ScSb3S3Te3 in Pm by r2SCAN+D3(BJ) => density 5.106 g/cm³, mean distance to the nearest neighbour 2.661 Å, lattice constant a 7.058 Å, lattice constant b 4.041 Å, lattice constant c 10.46 Å, β of the conventional cell 104.1 °
Nb2Ta4Mo3 in #164 by r2SCAN => density 12.93 g/cm³, mean distance to the nearest neighbour 2.736 Å, lattice constant a 4.620 Å, lattice constant c 8.322 Å, mean distance from the Ta site to its 8 nearest neighbours 2.821 Å
Ca2BiI in Imma by r2SCAN => density 4.910 g/cm³, mean distance to the nearest neighbour 3.180 Å, lattice constant a 9.249 Å, lattice constant b 13.23 Å, lattice constant c 9.200 Å
Na3TaSe3Te in #36 by HSE06 => density 4.551 g/cm³, mean distance to the nearest neighbour 2.677 Å, lattice constant a 10.43 Å, lattice constant b 11.38 Å, lattice constant c 7.558 Å, mean distance from the Na site to its first shell of neighbours 3.391 Å
MoRu8 in #139 by PBEsol => density 12.29 g/cm³, mean distance to the nearest neighbour 2.659 Å, lattice constant a 8.038 Å, lattice constant c 3.782 Å, mean distance from the Ru site to its 12 nearest neighbours 2.676 Å
Hf4Fe3Rh in #123 by PBEsol => density 13.26 g/cm³, mean distance to the nearest neighbour 2.693 Å, lattice constant a 3.130 Å, lattice constant c 12.58 Å, mean distance from the Rh site to its 14 nearest neighbours 2.934 Å
V6MoFe in #65 by r2SCAN => density 7.287 g/cm³, mean distance to the nearest neighbour 2.542 Å, lattice constant a 5.926 Å, lattice constant b 8.488 Å, lattice constant c 4.144 Å, shortest distance from Mo to another atom 2.568 Å
Cr2TiW2N5 in #156, P3m1 configuration, 5% heteroatomic pairs by PBEsol => density 10.69 g/cm³, mean distance to the nearest neighbour 2.089 Å, lattice constant a 2.797 Å, lattice constant c 27.02 Å
TiNi4Cu5 in #123 by PBEsol => density 8.737 g/cm³, mean distance to the nearest neighbour 2.436 Å, lattice constant a 2.844 Å, lattice constant c 14.11 Å, mean distance from the Cu site to its first shell of neighbours 2.419 Å
Pb8S3O2SeTe2 in #25 by PBEsol => density 8.159 g/cm³, mean distance to the nearest neighbour 2.664 Å, lattice constant a 4.137 Å, lattice constant b 11.72 Å, lattice constant c 8.900 Å, mean distance from the Pb site to its first shell of neighbours 2.787 Å
Pb2MgWO6 in P21/c by r2SCAN => density 9.392 g/cm³, mean distance to the nearest neighbour 2.078 Å, lattice constant a 5.672 Å, lattice constant b 5.637 Å, lattice constant c 9.751 Å, β of the conventional cell 125.4 ° [lab value: Pb2MgWO6 (C2221): density = 9190 kg/m³, or 9.19 g/cm³]
Nb2PtLi3 in #25 by r2SCAN => density 6.918 g/cm³, mean distance to the nearest neighbour 2.632 Å, lattice constant a 2.687 Å, lattice constant b 4.209 Å, lattice constant c 8.527 Å, mean distance from the Li site to its 12 nearest neighbours 2.850 Å